Compound	Case	Method	Mean density of states in a window of roughly ±0.2 eV centred on EF [states/eV per atom]
Nb3S5Te	2D form	WC	0.879